{"compound": "Cs2Na3LiAsP", "space_group": "Pm, monoclinic", "method": "DFT (LDA)", "lowest Γ-point phonon frequency excluding acoustic modes (imaginary reported as negative) [1/cm]": 39.41}